{"formula": "MgSn2S2Se", "sg": "I4mm", "xc": "r²SCAN", "hole effective mass (harmonic mean over directions) [m_e]": 0.147}
{"formula": "orthorhombic Zn5CdSiO8", "sg": "Immm, no. 71", "xc": "HSE", "threshold energy for strong absorption (10 per micrometer) [eV]": 4.763, "reflectance R at λ = 589 nm [%]": 9.762, "refractive index at a wavelength of 589 nm": 1.909, "589 nm extinction coefficient": 0.000, "refractive index at a wavelength of 193 nm": 2.204, "193 nm extinction coefficient": 0.448}
{"formula": "cubic double perovskite strontium aluminum niobate", "case": "-3% (001) biaxial strain", "xc": "GGA-PBEsol", "volume per atom [Å³ per atom]": 11.3}
{"formula": "TaPdNi2", "sg": "P4/mmm", "case": "on the lattice of TaFeNi2", "xc": "MS1", "DOS near E_F (about ±0.2 eV) [states/eV per atom]": 1.111, "mean Fermi speed [10⁵ m/s]": 2.282, "spin polarisation in the vicinity of the Fermi level [%]": 42.74, "largest on-site spin moment [μ_B]": 0.259}
{"formula": "tetragonal intermetallic Ta2Mo3", "sg": "I4/mmm, no. 139", "xc": "HSEsol", "single-crystal elastic constant C33 [GPa]": 468.2, "single-crystal elastic constant C44 [GPa]": 73.44, "polycrystalline Poisson's ratio ν (Hill average)": 0.331, "longitudinal sound speed in the polycrystalline material [km/s]": 5.451, "S-wave velocity of the polycrystalline material [km/s]": 2.739, "Debye temperature from elastic wave velocities [K]": 362.9}
{"formula": "monoclinic Sn4Si7C", "sg": "Pm, no. 6", "case": "(010) biaxial strain, ε_∥ = +2%, ε_⊥ = 0", "xc": "r²SCAN", "average nearest-neighbor distance [Å]": 2.350, "shortest C–neighbor distance in the first coordination shell [Å]": 1.943, "largest C–ligand distance in the first coordination shell [Å]": 1.943}
{"formula": "tetragonal zirconium manganese antimonide ZrMnSb", "sg": "P4/nmm, no. 129", "xc": "r²SCAN+rVV10", "remark": "doubtful: it includes the strain energy of another functional's geometry", "heat of formation [eV per atom]": -0.30}
{"formula": "rhombohedral intermetallic Ni2AgSn4", "sg": "R-3m, no. 166", "xc": "r²SCAN", "volume per atom [Å³ per atom]": 19.9}
{"formula": "orthorhombic CuGaSiSe4", "sg": "Ama2, no. 40", "xc": "optB88-vdW", "remark": "doubtful: it includes the strain energy of another functional's geometry", "ΔE relative to the I-4 configuration [meV per atom]": 45.03}
{"formula": "orthorhombic carbon diselenide", "sg": "Pbcn, no. 60", "xc": "r²SCAN+D3(BJ)", "energy per atom referenced to the P42/mnm structure [meV per atom]": -10.09}
{"formula": "SrMgSi4", "sg": "P6/mmm", "xc": "PET-OMat-S (machine-learned potential)", "bulk modulus B_0 [GPa]": 49}
{"formula": "orthorhombic lithium manganese zirconium sulfide LiMnZrS4", "sg": "Imma, no. 74", "xc": "r²SCAN", "crystal density [g/cc]": 3.319, "average nearest-neighbor distance [Å]": 2.425, "a-axis length [Å]": 7.391, "lattice constant b [Å]": 7.527, "lattice parameter c [Å]": 10.12, "average distance from the Li site to its 4 nearest neighbors [Å]": 2.403}
{"formula": "paramontroseite vanadium dioxide", "sg": "Pnma, no. 62", "case": "uniaxial strain ε = -2% along [001]", "xc": "BEEF-vdW", "net magnetization [μB/atom]": 0.33}
{"formula": "tetragonal intermetallic IrCuZnGa", "sg": "I-4m2, no. 119", "case": "-1.2% (001) biaxial strain", "xc": "TASK", "DOS near E_F (about ±0.2 eV) [states/eV per atom]": 0.268, "mean Fermi speed [10⁵ m/s]": 8.068}
{"formula": "KO", "sg": "Cmce", "case": "-0.75% uniaxial strain along [100]", "xc": "PET-MAD-S 1.6+D3(BJ) (machine-learned potential)", "strain energy [meV per atom]": 0.181, "uniaxial stress (tension positive) [GPa]": -0.421}
{"formula": "triclinic Tl4SiGeS10", "sg": "P1, no. 1", "xc": "r²SCAN", "remark": "doubtful", "hole effective mass (harmonic mean over directions) [m_e]": 1.028}
{"formula": "In2GaAlN4", "sg": "Imm2", "case": "+1% biaxial strain in the (001) plane", "xc": "r²SCAN", "volume per atom [Å³ per atom]": 13.5}
{"formula": "orthorhombic nickel vanadium germanide Ni4V2Ge5", "sg": "Ibam, no. 72", "case": "uniaxial strain ε = +2% along [100]", "xc": "HSE12", "DOS near E_F (about ±0.4 eV) [states/eV per atom]": 0.353}
{"formula": "triclinic mercury gallium bromide HgGaBr4", "sg": "P-1, no. 2", "case": "(001) biaxial strain, ε_∥ = +4.5%, ε_⊥ = 0", "xc": "GW (G₀W₀@PBE)", "computed lowest direct bandgap [eV]": 4.346}
{"formula": "RbIn3I4", "sg": "Cmmm", "xc": "AM05", "volume per atom [Å³ per atom]": 44.1}
{"formula": "monoclinic ZrSnSe2Te2", "sg": "P2/m, no. 10", "xc": "r²SCAN+D3(BJ)", "bulk modulus B_0 [GPa]": 27}
{"formula": "tetragonal intermetallic Cu5PtNi2", "sg": "I4/mmm, no. 139", "xc": "SevenNet-l3i5 (machine-learned potential)", "min. optical phonon freq. at Γ (imag. as negative) [cm-1]": 98.48}
{"formula": "tetragonal intermetallic ScTiFe2", "sg": "P4/mmm, no. 123", "xc": "optB86b-vdW", "DOS near E_F (about ±0.2 eV) [states/eV per atom]": 0.937, "mean Fermi speed [10⁵ m/s]": 2.960, "spin polarisation in the vicinity of the Fermi level [%]": -16.57, "largest on-site spin moment [μ_B]": 0.127}
{"formula": "CoNiIn12", "sg": "I4/mmm", "case": "+1.5% biaxial strain in the (110) plane", "xc": "r²SCAN", "volume per atom [Å³ per atom]": 23.5}
{"formula": "trigonal intermetallic Pt3Pd2Cu", "sg": "P-3m1, no. 164", "case": "at 6 gigapascals", "xc": "PET-OMat-S (machine-learned potential)", "volume per atom [Å³ per atom]": 14.5}
{"formula": "L12 PtCu3", "case": "uniaxial strain ε = +3% along [110]", "xc": "r²SCAN+SOC", "DOS near E_F (about ±0.2 eV) [states/eV per atom]": 0.443}
{"formula": "hexagonal intermetallic RhCo6Pt", "sg": "P-6m2, no. 187", "xc": "GGA-PBEsol", "crystal density [g/cc]": 11.78, "average nearest-neighbor distance [Å]": 2.468, "a-axis length [Å]": 5.109, "lattice parameter c [Å]": 4.064, "average distance from the Rh site to its 12 nearest neighbors [Å]": 2.551}
{"formula": "tetragonal barium aluminum oxide Ba2Al2O5", "sg": "P4/mmm, no. 123", "case": "at 10 gigapascals", "xc": "vdW-DF2", "remark": "doubtful", "electron effective mass m* [m_e]": 0.70}
{"formula": "orthorhombic hafnium nickel germanide HfNiGe", "sg": "Pnma, no. 62", "xc": "GGA-PBEsol", "volume per atom [Å³ per atom]": 14.9}
{"formula": "trigonal Cd2Hg6S5Te3", "sg": "P3m1, no. 156", "xc": "Stillinger-Weber (force field)", "bulk modulus B_0 [GPa]": 53}
{"formula": "tetragonal intermetallic Nb2MoCo", "sg": "P4/mmm, no. 123", "xc": "r²SCAN", "net magnetization [μB/atom]": 0.33}
{"formula": "rhombohedral calcium indium chloride CaInCl3", "sg": "R3m, no. 160", "xc": "AM05", "electron effective mass m* [m_e]": 0.67}